Computed values

HSE gives Al2Ga2BP5 [R3m] (R3m order with 14% unlike pairs) an energy difference ΔE with respect to the R3m arrangement having 43% dissimilar-atom pairs of 1.123 meV per atom.